a-InGaZnO4 (cooling rate 270 K/ps), O atom (of a hydroxyl; neighbours Ga at 1.88 Å (which has 4 O), In at 2.24 Å (6 O), Zn at 2.25 Å (5 O); H at 1.001 Å; 1.0 Å from the defect) at interstitial H (charge +1; as a hydroxyl; nearest metals Ga at 2.3 Å, Ga at 2.7 Å, Zn at 2.7 Å, In at 2.8 Å and Zn at 3.0 Å) by r²SCAN with a full core hole (remark: such values missed their lab check; a learned potential made the glass) -> shift of the onset of the O K-edge absorption (relative to the same atom without the defect) 2.05 eV, shift of the centroid of the O K-edge absorption (relative to the same atom without the defect) 0.96 eV